amorphous Hf19.1Si9Sr7.9O64 by DFT-r2SCAN (remark: a learned potential made the glass) -> static dielectric constant 12.3
amorphous Hf20.3Zr7.9Mg3.4Ti2.8O65.5 by DFT-r2SCAN (remark: a learned potential made the glass) -> static dielectric constant 19.3
amorphous Zn29.9In11.5Al4.6O54 by DFT-r2SCAN (remark: a learned potential made the glass) -> static dielectric constant 13.9
amorphous Si–Zr–O–N (28.4 at.% Si, 8 at.% Zr, 45.2 at.% O and 18.4 at.% N) by r2SCAN with HSE06's shift (remark: a learned potential made the glass) -> calculated Tauc gap 4.03 eV, refractive index at 633 nm 1.819
amorphous GeTeSe (atomic ratio Ge:Te:Se = 15:44:41) by r2SCAN+rVV10 (remark: a learned potential made the glass) -> density 4.947 g/cm³, Young's modulus 16.5 GPa, mean coordination 2.35, mean bond length 2.548 Å, formation energy -0.0195 eV/atom
amorphous GeSiSbS (atomic ratio Ge:Si:Sb:S = 18:9:9:64) by DFT-HSE06 (remark: a learned potential made the glass) -> calculated gap without tail states 3.11 eV
amorphous GeSbSe (atomic ratio Ge:Sb:Se = 25:18:57) by r2SCAN with HSE06's shift (remark: a learned potential made the glass) -> refractive index at 1550 nm 3.103
amorphous Hf14.2La8.8Ti8.8Al3.5O64.6 by r2SCAN with HSE06's shift (remark: a learned potential made the glass) -> calculated Tauc gap 4.52 eV, refractive index at 633 nm 2.090
amorphous Si19.2B13.7Sr4.1O63 by r2SCAN with HSE06's shift (remark: a learned potential made the glass) -> calculated Tauc gap 7.14 eV, refractive index at 633 nm 1.507
amorphous Si70Al24La6 oxide by a learned potential -> density 2.562 g/cm³, number density 68.65 atoms/nm³, mean coordination of the cations 4.208
amorphous Sn15.4Ga14.7Zn8.5O61.4 by DFT-r2SCAN (remark: a learned potential made the glass) -> static dielectric constant 13.0
amorphous GaGeTe (atomic ratio Ga:Ge:Te = 29:40:31) by r2SCAN+rVV10 (remark: a learned potential made the glass) -> density 5.386 g/cm³, Young's modulus 55.0 GPa, mean coordination 3.63, mean bond length 2.580 Å, formation energy -0.0503 eV/atom
amorphous Al26.2Si7.7Sc4.6O61.5 by a learned potential -> density 2.877 g/cm³, number density 81.97 atoms/nm³, mean coordination of the cations 4.507
amorphous GeTeSe (atomic ratio Ge:Te:Se = 30:55:15) by r2SCAN+rVV10 (remark: a learned potential made the glass) -> density 5.177 g/cm³, Young's modulus 19.8 GPa, mean coordination 2.66, mean bond length 2.611 Å, formation energy 0.00217 eV/atom
amorphous GeAsSe (atomic ratio Ge:As:Se = 22:26:52) by DFT-r2SCAN (remark: a learned potential made the glass) -> static dielectric constant 10.9
amorphous As27Ge18Se46.8Te8.2 by r2SCAN+D3 (remark: a learned potential made the glass) -> formation energy -0.0643 eV/atom
amorphous Al–La–Hf–Si–O–N (16 at.% Al, 13.5 at.% La, 8.6 at.% Hf, 2.9 at.% Si, 42.5 at.% O and 16.5 at.% N) by r2SCAN+rVV10 (remark: a learned potential made the glass) -> density 5.799 g/cm³, Young's modulus 113 GPa, mean coordination of the cations 5.35, mean bond length 2.178 Å, formation energy -2.91 eV/atom
amorphous Ge26Te74 by r2SCAN+rVV10 (remark: a learned potential made the glass) -> density 5.412 g/cm³, Young's modulus 20.0 GPa, mean coordination 2.61, mean bond length 2.701 Å, formation energy 0.0724 eV/atom
amorphous Si27.6B5.2Al1.7O65.5 by r2SCAN with HSE06's shift (remark: a learned potential made the glass) -> calculated Tauc gap 8.05 eV, refractive index at 633 nm 1.463
amorphous Hf26Sr8.8Al1.8O63.4 by DFT-r2SCAN (remark: a learned potential made the glass) -> static dielectric constant 17.0
amorphous In30Ga10O60 by DFT-r2SCAN (remark: a learned potential made the glass) -> static dielectric constant 16.2
amorphous Si64Al31Y5 oxynitride with 58% N by r2SCAN with HSE06's shift (remark: a learned potential made the glass) -> calculated Tauc gap 4.84 eV, refractive index at 633 nm 1.889
amorphous In20.6Zn9.9Ga5.1W4O60.4 by DFT-r2SCAN (remark: a learned potential made the glass) -> static dielectric constant 17.2
amorphous SiBN:H (55 at.% Si, 5 at.% B, 7 at.% N and 33 at.% H, 2.171 g/cm3) by r2SCAN with HSE06's shift (remark: a learned potential made the glass; this method failed a lab check: refractive index) -> refractive index at 633 nm 3.507
amorphous SiB0.808C0.115 (2.485 g/cm3) by r2SCAN+rVV10 (remark: a learned potential made the glass) -> Young's modulus 170 GPa, mean bond length 2.039 Å, formation energy 0.313 eV/atom, pressure -0.095 GPa
amorphous SbTe (atomic ratio Sb:Te = 27:73) by r2SCAN+rVV10 (remark: a learned potential made the glass) -> density 5.840 g/cm³, Young's modulus 20.0 GPa, mean coordination 2.54, mean bond length 2.889 Å, formation energy 0.0359 eV/atom
amorphous Si–Zr–O–N (34.3 at.% Si, 7 at.% Zr, 10.6 at.% O and 48.1 at.% N) by r2SCAN+rVV10 (remark: a learned potential made the glass) -> density 3.457 g/cm³, Young's modulus 202 GPa, mean coordination of the cations 4.31, mean bond length 1.827 Å, formation energy -1.50 eV/atom
amorphous Si26.1Al6.6B2.1O65.2 by DFT-r2SCAN (remark: a learned potential made the glass) -> static dielectric constant 4.14
amorphous B–Si–O–N (20.5 at.% B, 17.4 at.% Si, 55.3 at.% O and 6.8 at.% N) by r2SCAN with HSE06's shift (remark: a learned potential made the glass) -> calculated Tauc gap 6.02 eV, refractive index at 633 nm 1.511
amorphous Hf–Zr–O–N (19.1 at.% Hf, 16.9 at.% Zr, 48 at.% O and 16 at.% N) by r2SCAN+rVV10 (remark: a learned potential made the glass) -> density 7.769 g/cm³, Young's modulus 142 GPa, mean coordination of the cations 6.18, mean bond length 2.133 Å, formation energy -3.14 eV/atom
amorphous Ti22.3Ge11O66.7 by DFT-r2SCAN (remark: a learned potential made the glass) -> static dielectric constant 15.3
amorphous Hf14.1Ti9.6Nb8.3O68.1 by r2SCAN+rVV10 (remark: a learned potential made the glass) -> density 6.400 g/cm³, Young's modulus 119 GPa, mean coordination of the cations 5.97, mean bond length 2.024 Å, formation energy -3.34 eV/atom